Relaxed structures from a DFT study of interstitial O near the interface of monoclinic HfO2(001) on amorphous SiO2

They can include metastable forms and reference structures, such as a clean host or a free molecule. Learned potentials proposed many of the starting structures, and made any amorphous part.

A periodic cell (Hf50O179Si39), relaxed in r2SCAN:
268
Lattice="11.4649 0 0 0.1224 11.5557 0 0 0 26.6217" pbc="T T T"
O 10.463 1.78 0.132
O 0.396 4.051 0.118
O 2.847 8.626 0.102
O 7.894 8.816 0.111
O 3.406 11.309 0.069
O 1.113 6.722 0.191
O 6.185 4.136 0.313
O 2.752 2.274 0.525
O 9.583 5.333 0.517
O 0.561 9.3 0.518
O 7.428 0.201 0.665
Hf 5.645 11.383 0.713
O 5.418 6.983 0.784
Hf 3.506 6.777 0.988
Hf 9.966 9.01 0.978
Hf 0.753 2.221 1.243
Hf 7.768 4.475 1.275
Hf 9.097 0.762 1.424
Hf 4.723 3.189 1.369
Hf 2.384 10.092 1.547
Hf 0.101 5.585 1.598
O 3.594 4.878 1.741
Hf 6.803 7.962 1.682
O 1.163 0.296 1.774
O 8.303 2.665 1.828
O 5.837 9.696 1.897
O 10.607 7.351 2.007
O 5.467 1.447 2.37
O 10.118 10.675 2.412
O 7.734 6.157 2.489
O 0.906 3.767 2.565
O 3.281 8.354 2.575
O 8.591 8.663 2.727
O 10.805 1.738 2.76
O 6.282 4.014 2.835
O 1.683 6.273 2.799
O 3.862 10.971 2.752
O 3.545 2.851 3.233
O 10.305 5.107 3.233
O 8.138 0.553 3.316
O 1.244 9.731 3.281
O 5.882 7.575 3.517
Hf 7.136 2.29 3.7
Hf 2.615 4.607 3.696
Hf 9.478 6.971 3.72
Hf 0.33 11.55 3.665
Hf 4.832 9.345 3.75
Hf 3.972 1.05 4.026
Hf 1.77 7.926 4.136
Hf 8.662 10.29 4.109
Hf 10.857 3.347 4.168
Hf 6.313 5.68 4.186
O 1.935 0.785 4.404
O 8.851 3.04 4.512
O 4.314 5.391 4.473
O 6.648 10.033 4.458
O 11.223 7.551 4.563
O 5.864 1.305 5.043
O 1.313 3.63 5.112
O 8.221 5.923 5.132
O 10.549 10.542 5.057
O 3.647 8.24 5.165
O 11.151 1.464 5.347
O 4.365 10.721 5.342
O 6.599 3.773 5.394
O 2.057 6.074 5.411
O 8.946 8.382 5.375
O 3.598 2.037 5.908
O 1.364 8.966 5.925
O 8.282 11.28 5.948
O 10.501 4.378 5.971
O 5.957 6.574 6.071
Hf 1.596 1.732 6.29
Hf 10.852 8.617 6.345
Hf 6.277 10.957 6.3
Hf 8.48 4.051 6.356
Hf 3.925 6.352 6.38
Hf 9.909 0.41 6.72
Hf 5.32 2.74 6.723
Hf 3.112 9.647 6.746
Hf 0.781 5.056 6.792
Hf 7.704 7.338 6.797
O 2.145 11.441 7.041
O 8.974 2.23 7.129
O 4.362 4.521 7.133
O 6.709 9.111 7.091
O 11.325 6.852 7.234
O 6.222 1.042 7.665
O 1.663 3.346 7.72
O 10.892 10.269 7.654
O 8.589 5.645 7.785
O 4.014 7.951 7.771
O 4.787 10.519 7.932
O 0.112 1.286 7.956
O 7.023 3.623 7.999
O 2.453 5.917 8.04
O 9.36 8.192 8.027
O 8.85 0.087 8.535
O 2.018 9.297 8.511
O 4.29 2.426 8.55
O 11.171 4.707 8.634
O 6.686 7.036 8.695
Hf 7.926 1.873 8.908
Hf 5.682 8.808 8.944
Hf 1.107 11.114 8.885
Hf 3.335 4.206 8.977
Hf 10.252 6.517 9.068
Hf 4.722 0.593 9.294
Hf 0.183 2.89 9.38
Hf 7.116 5.203 9.443
Hf 9.405 9.828 9.359
Hf 2.515 7.555 9.456
O 2.725 0.249 9.677
O 7.41 9.553 9.706
O 9.656 2.446 9.863
O 5.106 4.892 9.85
O 0.55 7.106 9.921
O 11.287 10.126 10.215
O 6.614 0.836 10.259
O 2.051 3.169 10.315
O 8.985 5.402 10.427
O 4.45 7.731 10.393
O 7.354 3.293 10.54
O 5.156 10.23 10.513
O 0.48 0.993 10.551
O 2.844 5.602 10.636
O 9.713 7.938 10.708
O 4.343 1.61 11.086
O 2.14 8.852 11.108
O 8.997 10.946 11.147
O 11.281 3.861 11.268
Hf 2.337 1.214 11.541
O 6.728 6.098 11.501
Hf 9.242 3.616 11.597
Hf 4.726 5.922 11.625
Hf 7.086 10.454 11.6
Hf 0.146 8.262 11.707
Hf 6.156 2.191 11.802
Hf 10.779 11.531 11.842
Hf 3.881 9.473 11.908
Hf 1.584 4.589 12.041
Hf 8.449 7.008 12.308
O 7.534 8.73 12.326
O 3.063 11.152 12.37
O 5.034 3.852 12.482
O 1.495 6.896 12.575
O 11.04 9.838 12.73
O 9.667 1.655 12.799
O 7.24 0.666 12.888
O 2.572 2.893 12.868
O 4.042 7.723 13.01
O 0.741 0.678 13.138
O 7.632 3.071 13.055
O 9.394 4.913 13.093
O 10.517 7.058 13.129
O 5.5 10.511 13.084
O 3.314 5.405 13.268
O 4.801 1.597 13.639
Si 4.034 3.11 13.557
Si 2.747 6.898 13.594
Si 8.278 1.706 13.654
O 0.515 4.791 13.667
Si 10.617 5.588 13.93
Si 5.08 0.04 14.251
O 8.135 6.903 14.284
O 1.651 9.846 14.268
Si 0.906 11.325 14.466
O 3.964 3.595 15.053
O 2.329 7.418 15.075
O 4.003 10.977 15.103
O 10.869 11.093 15.077
O 8.243 1.688 15.279
O 6.187 0.252 15.398
O 9.03 9.171 15.359
O 10.433 5.413 15.533
Si 1.638 8.815 15.536
Si 8.282 7.739 15.63
O 1.627 0.452 15.692
O 11.548 8.672 15.931
Si 10.377 9.811 15.952
Si 6.93 1.399 16.242
O 6.794 8.037 16.168
Si 2.965 11.119 16.316
O 6.034 2.75 16.437
Si 4.65 3.607 16.502
O 2.455 9.612 16.702
O 4.859 5.162 16.871
O 9.076 7.021 16.886
Si 10.275 5.942 17.05
O 3.542 2.975 17.482
O 0.211 6.603 17.537
O 10.143 10.293 17.462
O 3.478 0.323 17.579
O 4.673 7.753 17.586
Si 6.183 8.37 17.604
O 7.24 0.812 17.715
O 6.335 9.947 17.856
Si 4.279 6.218 17.964
O 2.698 6.053 18.147
O 9.993 4.809 18.223
Si 3.096 1.702 18.353
O 1.516 1.698 18.646
Si 7.038 11.116 18.724
Si 1.248 6.399 18.755
O 6.981 7.615 18.809
Si 10.05 10.586 19.037
O 5.067 5.854 19.331
O 10.748 0.378 19.367
O 8.465 10.709 19.396
O 1.353 7.743 19.624
O 3.97 1.78 19.692
Si 10.727 4.423 19.656
O 0.691 5.193 19.679
Si 0.378 1.484 19.785
O 11.009 2.855 19.878
Si 6.398 6.57 19.881
O 10.754 9.392 19.882
O 5.941 11.429 19.868
O 7.493 5.472 20.259
O 1.809 10.164 20.439
Si 0.733 8.943 20.479
Si 4.805 0.826 20.685
O 9.857 4.86 20.958
O 1.153 1.039 21.163
O 6.026 7.43 21.263
O 5.809 1.768 21.52
Si 8.371 5.027 21.544
O 3.653 0.04 21.552
Si 2.169 11.28 21.572
O 4.672 7.045 21.678
O 5.265 4.308 21.859
O 0.549 8.5 22.032
O 7.749 3.62 22.123
Si 6.225 3.081 22.335
Si 4.855 5.691 22.598
O 8.301 6.203 22.676
O 1.669 10.65 23.009
O 3.401 5.524 23.194
Si 0.725 9.35 23.398
O 5.942 5.888 23.771
O 5.989 2.607 23.879
Si 7.353 6.63 23.939
O 10.735 9.787 23.934
O 7.066 8.183 24.238
O 10.09 0.666 24.33
O 11.071 2.98 24.46
O 1.673 4.478 24.542
O 8.235 10.407 24.51
O 3.522 1.448 24.594
O 1.321 8.43 24.589
Si 3.15 5.059 24.716
O 10.691 5.52 24.767
Si 9.771 10.732 24.802
Si 4.806 2.423 24.943
Si 0.222 4.316 25.126
Si 11.032 1.582 25.221
O 4.135 3.863 25.204
O 8.101 6.041 25.259
Si 7.227 9.406 25.302
O 1.094 1.086 25.641
O 3.382 6.238 25.727
O 5.898 10.191 25.734
Si 9.632 6.236 25.759
Si 2.723 1.089 25.969
O 10.098 7.742 25.989
Si 1.349 8.207 26.187
O 5.245 1.78 26.378
O 9.944 10.736 26.419

A periodic cell (Hf50O179Si39), relaxed in r2SCAN:
268
Lattice="11.4649 0 0 0.1224 11.5557 0 0 0 26.6217" pbc="T T T"
O 10.515 1.835 0.104
O 0.557 4.082 0.052
O 2.894 8.646 0.094
O 7.95 8.825 0.105
O 3.47 11.327 0.083
O 1.188 6.734 0.214
O 6.171 4.168 0.302
O 2.802 2.302 0.503
O 9.664 5.298 0.528
O 0.601 9.314 0.517
O 7.47 0.253 0.616
Hf 5.698 11.403 0.673
O 5.464 7.013 0.767
Hf 3.553 6.782 0.969
Hf 10.007 9.019 0.979
Hf 0.801 2.238 1.223
Hf 7.776 4.496 1.245
Hf 9.139 0.791 1.402
Hf 4.743 3.194 1.38
Hf 2.422 10.105 1.55
Hf 0.146 5.585 1.587
Hf 6.832 7.993 1.679
O 1.208 0.32 1.773
O 8.325 2.691 1.807
O 3.626 4.897 1.756
O 5.865 9.735 1.885
O 10.643 7.357 2.005
O 5.485 1.45 2.355
O 10.144 10.694 2.4
O 0.925 3.777 2.546
O 7.762 6.171 2.464
O 3.301 8.361 2.57
O 10.829 1.752 2.741
O 8.626 8.677 2.723
O 6.31 4.026 2.824
O 1.695 6.278 2.821
O 3.867 10.972 2.78
O 3.555 2.856 3.228
O 10.338 5.121 3.235
O 8.154 0.565 3.283
O 1.26 9.743 3.272
O 5.903 7.589 3.502
Hf 0.225 0.008 3.657
Hf 7.154 2.299 3.688
Hf 2.633 4.621 3.701
Hf 9.504 6.977 3.714
Hf 4.847 9.358 3.751
Hf 3.983 1.06 4.029
Hf 1.783 7.94 4.132
Hf 8.678 10.309 4.099
Hf 10.868 3.358 4.159
Hf 6.329 5.694 4.177
O 1.946 0.795 4.41
O 8.863 3.043 4.51
O 4.331 5.4 4.475
O 6.664 10.044 4.455
O 11.237 7.564 4.566
O 5.874 1.323 5.033
O 10.558 10.559 5.047
O 1.319 3.644 5.103
O 8.232 5.936 5.122
O 3.657 8.257 5.159
O 11.159 1.477 5.343
O 6.609 3.79 5.391
O 2.071 6.086 5.419
O 8.957 8.396 5.374
O 4.382 10.733 5.35
O 3.603 2.052 5.906
O 1.37 8.98 5.922
O 8.289 11.309 5.929
O 10.505 4.389 5.966
O 5.965 6.593 6.059
Hf 1.6 1.746 6.291
Hf 10.857 8.629 6.345
Hf 6.287 10.97 6.299
Hf 8.486 4.063 6.355
Hf 3.934 6.364 6.381
Hf 9.911 0.427 6.715
Hf 5.324 2.758 6.72
Hf 3.113 9.662 6.745
Hf 0.78 5.072 6.791
Hf 7.708 7.354 6.793
O 2.143 11.455 7.044
O 8.979 2.248 7.14
O 4.364 4.538 7.138
O 6.716 9.129 7.095
O 11.322 6.865 7.239
O 10.885 10.285 7.647
O 6.216 1.057 7.66
O 1.656 3.361 7.716
O 8.583 5.658 7.782
O 4.007 7.965 7.763
O 4.785 10.53 7.935
O 0.104 1.3 7.96
O 7.02 3.633 8.002
O 2.448 5.927 8.046
O 9.354 8.204 8.032
O 8.831 0.094 8.524
O 4.28 2.439 8.545
O 2.01 9.309 8.51
O 11.158 4.717 8.635
O 6.674 7.045 8.687
Hf 7.916 1.884 8.914
Hf 5.668 8.816 8.943
Hf 1.092 11.124 8.885
Hf 3.319 4.216 8.981
Hf 10.235 6.527 9.074
Hf 4.704 0.607 9.288
Hf 0.161 2.903 9.384
Hf 7.103 5.215 9.444
Hf 9.382 9.841 9.359
Hf 2.494 7.565 9.455
O 2.706 0.263 9.676
O 7.39 9.553 9.721
O 9.638 2.447 9.887
O 5.093 4.9 9.852
O 0.53 7.113 9.927
O 11.26 10.143 10.208
O 6.588 0.852 10.257
O 2.024 3.184 10.313
O 8.969 5.405 10.433
O 4.427 7.744 10.382
O 7.335 3.305 10.546
O 5.134 10.242 10.515
O 0.462 1.005 10.558
O 2.825 5.609 10.643
O 9.693 7.942 10.717
O 4.313 1.626 11.079
O 2.108 8.856 11.111
O 8.96 10.974 11.137
O 11.254 3.873 11.281
Hf 2.313 1.226 11.542
O 6.709 6.12 11.499
Hf 9.215 3.634 11.618
Hf 4.705 5.927 11.625
Hf 7.056 10.47 11.606
Hf 0.111 8.269 11.714
Hf 10.619 -0.001 11.835
Hf 6.124 2.208 11.801
Hf 3.85 9.484 11.9
Hf 1.545 4.606 12.052
Hf 8.41 7.025 12.344
O 7.531 8.763 12.356
O 3.014 11.157 12.363
O 5.001 3.866 12.486
O 1.461 6.893 12.575
O 10.983 9.849 12.71
O 9.62 1.666 12.822
O 7.196 0.681 12.893
O 2.53 2.906 12.869
O 4.021 7.718 12.981
O 7.589 3.09 13.064
O 9.375 4.917 13.134
O 5.453 10.522 13.088
O 0.662 0.659 13.167
O 10.468 7.078 13.169
O 3.291 5.402 13.271
O 4.753 1.612 13.622
Si 3.992 3.129 13.56
Si 2.728 6.898 13.577
Si 8.226 1.722 13.67
O 0.488 4.811 13.694
Si 10.592 5.608 13.975
Si 5.005 0.058 14.244
O 7.999 6.881 14.295
O 1.587 9.82 14.252
Si 0.797 11.273 14.474
O 3.916 3.579 15.068
O 2.344 7.42 15.056
O 3.9 11.012 15.067
O 10.766 10.965 15.082
O 8.159 1.704 15.295
O 6.093 0.276 15.406
Si 1.606 8.788 15.518
O 10.428 5.479 15.589
O 8.952 8.996 15.564
O 1.497 0.417 15.708
Si 8.095 7.604 15.713
O 11.525 8.561 15.893
Si 10.339 9.68 15.996
O 6.612 7.923 16.241
Si 6.848 1.409 16.262
Si 2.876 11.123 16.296
O 5.96 2.766 16.498
Si 4.563 3.615 16.536
O 2.381 9.614 16.689
O 4.681 5.189 16.896
O 8.708 6.716 16.951
Si 10.052 5.845 17.126
O 4.381 7.8 17.411
O 3.432 0.314 17.544
O 3.454 2.967 17.507
O 10.241 10.201 17.507
Si 5.915 8.317 17.628
O 7.174 0.76 17.707
O 2.27 6.183 17.683
Si 3.869 6.299 17.775
O 11.2 6.775 17.79
O 6.254 9.878 17.829
O 9.945 4.608 18.222
Si 3.061 1.667 18.364
O 1.488 1.619 18.686
Si 1.025 6.437 18.688
Si 6.993 11.034 18.687
O 6.391 7.569 19
Si 10.038 10.511 19.063
O 4.259 6.02 19.322
O 8.432 10.613 19.329
O 10.704 0.316 19.425
O 0.685 5.116 19.563
O 3.98 1.722 19.676
Si 10.732 4.331 19.654
O 6.565 4.945 19.664
O 1.334 7.681 19.654
Si 0.358 1.403 19.829
O 11.01 2.78 19.949
Si 5.742 6.367 19.862
O 5.921 11.334 19.858
O 10.728 9.341 19.954
O 7.803 5.597 20.131
Si 0.72 8.889 20.512
O 1.81 10.101 20.455
Si 4.814 0.764 20.668
O 9.956 4.821 21.011
O 1.148 0.966 21.199
O 5.549 6.704 21.435
O 5.853 1.681 21.488
Si 8.452 5.006 21.55
O 3.788 11.543 21.545
Si 2.186 11.22 21.583
O 7.708 3.636 22.037
O 5.138 4.128 22.017
O 0.559 8.453 22.067
Si 6.235 2.984 22.335
Si 5.055 5.653 22.56
O 8.364 6.176 22.684
O 1.724 10.593 23.028
O 3.582 5.869 23.129
Si 0.757 9.316 23.419
O 6.062 5.783 23.819
O 6.101 2.466 23.878
Si 7.435 6.586 23.972
O 10.788 9.799 23.962
O 7.132 8.146 24.243
O 10.142 0.694 24.331
O 11.25 2.983 24.416
O 1.743 4.66 24.357
O 8.292 10.398 24.495
O 3.56 1.438 24.578
Si 3.247 5.177 24.567
O 1.352 8.39 24.602
O 10.746 5.505 24.758
Si 9.818 10.758 24.806
Si 4.847 2.432 24.886
O 4.185 3.896 24.922
Si 0.361 4.354 25.062
Si 11.111 1.607 25.203
O 8.177 6.013 25.299
Si 7.286 9.394 25.288
O 1.15 1.066 25.657
O 3.462 6.211 25.73
O 5.956 10.184 25.711
Si 9.715 6.213 25.777
Si 2.784 1.098 25.965
O 10.16 7.725 26.005
Si 1.394 8.216 26.201
O 5.249 1.832 26.359
O 9.983 10.764 26.424

A periodic cell (Hf50O179Si39), relaxed in r2SCAN:
268
Lattice="11.4649 0 0 0.1224 11.5557 0 0 0 26.6217" pbc="T T T"
O 0.555 4.103 0.047
O 10.504 1.865 0.099
O 2.899 8.669 0.103
O 7.953 8.866 0.118
O 3.463 11.34 0.087
O 1.2 6.747 0.215
O 6.147 4.182 0.296
O 2.786 2.313 0.516
O 9.656 5.302 0.545
O 0.598 9.325 0.522
O 7.459 0.278 0.62
Hf 5.686 11.424 0.686
O 5.483 7.021 0.76
Hf 3.57 6.799 0.945
Hf 10.008 9.032 0.982
Hf 0.789 2.251 1.221
Hf 7.758 4.512 1.234
Hf 9.134 0.806 1.4
Hf 4.731 3.212 1.389
Hf 0.148 5.598 1.586
Hf 2.421 10.12 1.557
O 3.611 4.918 1.742
Hf 6.84 8.009 1.683
O 1.2 0.331 1.775
O 8.315 2.708 1.801
O 5.864 9.746 1.885
O 10.647 7.371 2.005
O 5.483 1.464 2.361
O 10.144 10.707 2.405
O 0.926 3.788 2.543
O 7.763 6.181 2.466
O 3.305 8.368 2.569
O 10.823 1.765 2.74
O 8.631 8.686 2.725
O 6.304 4.041 2.817
O 1.684 6.29 2.829
O 3.873 10.986 2.774
O 3.562 2.877 3.237
O 10.348 5.134 3.241
O 8.156 0.578 3.284
O 1.265 9.756 3.28
O 5.911 7.603 3.502
Hf 0.225 0.022 3.658
Hf 7.157 2.314 3.681
Hf 2.631 4.64 3.701
Hf 9.511 6.986 3.715
Hf 4.849 9.368 3.747
Hf 3.988 1.073 4.028
Hf 1.787 7.948 4.131
Hf 8.686 10.32 4.099
Hf 10.874 3.37 4.157
Hf 6.335 5.706 4.173
O 1.95 0.811 4.401
O 6.671 10.055 4.448
O 8.869 3.056 4.503
O 4.336 5.42 4.462
O 11.241 7.573 4.569
O 5.883 1.333 5.031
O 1.325 3.652 5.1
O 8.241 5.943 5.122
O 10.568 10.565 5.053
O 3.663 8.265 5.156
O 11.165 1.483 5.344
O 4.386 10.741 5.344
O 6.615 3.799 5.378
O 2.078 6.092 5.417
O 8.964 8.404 5.375
O 3.611 2.048 5.909
O 1.378 8.976 5.929
O 8.299 11.312 5.931
O 10.512 4.396 5.965
O 5.975 6.598 6.057
Hf 1.608 1.747 6.288
Hf 8.494 4.068 6.347
Hf 10.864 8.632 6.348
Hf 6.297 10.973 6.29
Hf 3.944 6.371 6.374
Hf 9.924 0.425 6.718
Hf 5.337 2.764 6.71
Hf 3.121 9.666 6.741
Hf 0.789 5.074 6.788
Hf 7.72 7.359 6.791
O 2.138 11.45 7.029
O 8.99 2.247 7.127
O 4.366 4.537 7.116
O 6.728 9.134 7.088
O 11.336 6.87 7.243
O 6.231 1.057 7.652
O 1.666 3.362 7.707
O 10.902 10.284 7.655
O 8.596 5.659 7.781
O 4.019 7.968 7.756
O 4.797 10.531 7.924
O 0.116 1.3 7.968
O 7.031 3.635 7.983
O 2.46 5.928 8.041
O 9.367 8.206 8.036
O 8.852 0.095 8.533
O 4.304 2.447 8.537
O 2.03 9.315 8.52
O 11.169 4.716 8.627
O 6.69 7.053 8.679
Hf 7.936 1.887 8.901
Hf 5.683 8.82 8.935
Hf 1.101 11.123 8.886
Hf 3.334 4.219 8.968
Hf 10.25 6.528 9.076
Hf 4.733 0.607 9.264
Hf 0.177 2.907 9.377
Hf 7.12 5.219 9.429
Hf 2.507 7.561 9.45
Hf 9.408 9.84 9.376
O 2.724 0.289 9.633
O 7.407 9.558 9.719
O 5.105 4.915 9.818
O 9.656 2.458 9.867
O 0.549 7.085 9.939
O 6.617 0.847 10.244
O 11.291 10.142 10.22
O 2.04 3.192 10.296
O 8.986 5.408 10.437
O 4.443 7.753 10.366
O 7.354 3.312 10.525
O 5.144 10.246 10.511
O 0.484 1.007 10.595
O 2.841 5.614 10.647
O 9.715 7.935 10.72
O 4.338 1.615 11.052
O 2.123 8.804 11.125
O 8.995 10.941 11.164
O 11.269 3.884 11.27
Hf 2.358 1.221 11.5
O 6.725 6.12 11.459
Hf 9.234 3.628 11.602
Hf 4.723 5.925 11.606
Hf 7.076 10.46 11.604
Hf 0.137 8.222 11.74
Hf 6.152 2.202 11.777
Hf 3.866 9.464 11.891
Hf 10.792 11.515 11.874
Hf 1.555 4.6 12.049
Hf 8.407 7.006 12.333
O 2.96 11.12 12.309
O 5.027 3.88 12.437
O 7.54 8.755 12.357
O 1.485 6.866 12.644
O 11.021 9.79 12.73
O 9.645 1.657 12.777
O 2.549 2.886 12.825
O 7.217 0.657 12.874
O 4.061 7.673 12.947
O 7.609 3.066 13.042
O 9.384 4.876 13.148
O 5.422 10.527 13.097
O 10.46 7.036 13.185
O 0.597 0.556 13.316
O 3.326 5.354 13.274
O 4.847 1.661 13.55
Si 4.008 3.15 13.507
Si 8.259 1.698 13.631
Si 2.789 6.858 13.601
O 0.499 4.767 13.702
Si 10.604 5.564 13.983
Si 5.027 0.119 14.213
O 7.838 6.805 14.239
O 1.633 9.72 14.335
Si 0.749 11.119 14.58
O 3.851 3.467 15.041
O 3.815 11.336 15.003
O 2.521 7.375 15.099
O 10.746 10.689 15.184
O 8.223 1.653 15.254
O 6.126 0.247 15.383
O 10.434 5.465 15.603
O 9.255 8.492 15.632
Si 1.838 8.743 15.633
Si 8.06 7.388 15.704
O 1.369 0.247 15.884
Si 6.896 1.399 16.205
O 0.365 8.522 16.238
Si 10.459 9.411 16.153
O 6.035 2.778 16.346
O 6.738 8.069 16.308
Si 2.924 11.187 16.328
Si 4.638 3.608 16.427
O 4.816 5.207 16.612
O 2.762 9.597 16.665
O 8.385 6.253 16.853
Si 9.856 5.654 17.114
O 3.628 3.05 17.541
O 1.828 6.269 17.518
O 3.45 0.414 17.572
O 4.622 7.704 17.649
O 10.083 9.961 17.609
O 7.187 0.842 17.69
Si 6.104 8.396 17.746
Si 4.379 6.12 17.873
O 10.761 6.761 17.895
O 6.292 9.981 17.885
O 9.854 4.397 18.18
Si 3.113 1.784 18.382
O 2.876 5.803 18.448
O 1.529 1.814 18.66
Si 0.677 6.489 18.689
Si 7.011 11.162 18.724
O 5.263 5.577 19.102
O 6.732 7.757 19.121
Si 10.021 10.56 19.091
O 10.825 0.324 19.177
O 8.445 10.814 19.407
Si 10.618 4.249 19.646
O 0.501 5.138 19.553
O 1.073 7.723 19.616
Si 0.395 1.422 19.75
O 3.953 1.805 19.745
O 5.918 11.455 19.868
O 10.968 2.729 20.001
Si 6.258 6.476 19.995
O 10.653 9.508 20.149
O 7.518 5.57 20.357
O 1.826 10.042 20.474
Si 0.642 8.927 20.57
Si 4.792 0.83 20.71
O 9.822 4.777 20.956
O 1.149 0.924 21.114
O 5.449 6.833 21.369
O 3.78 11.547 21.547
O 5.813 1.724 21.57
Si 8.381 5.027 21.602
Si 2.185 11.202 21.565
O 5.216 4.221 21.944
O 0.547 8.443 22.113
O 7.736 3.624 22.156
Si 6.234 3.038 22.384
Si 5.039 5.739 22.495
O 8.384 6.19 22.756
O 1.701 10.616 23.021
O 3.562 5.877 23.078
Si 0.749 9.336 23.442
O 6.024 5.871 23.776
O 6.066 2.546 23.925
Si 7.418 6.616 24.008
O 10.783 9.817 23.992
O 10.141 0.719 24.332
O 7.144 8.181 24.265
O 11.288 2.996 24.406
O 1.707 4.765 24.351
Si 3.23 5.234 24.54
O 8.285 10.441 24.509
O 3.536 1.464 24.587
O 1.36 8.415 24.616
O 10.688 5.495 24.763
Si 9.813 10.79 24.817
Si 4.805 2.475 24.91
O 4.124 3.93 24.927
Si 0.348 4.384 25.06
Si 11.112 1.629 25.203
Si 7.285 9.434 25.303
O 8.122 6.029 25.356
O 1.138 1.069 25.672
O 3.482 6.28 25.688
O 5.947 10.211 25.72
Si 9.681 6.216 25.795
Si 2.772 1.11 25.977
O 10.14 7.725 26.016
Si 1.401 8.232 26.212
O 5.215 1.856 26.373
O 9.982 10.792 26.436
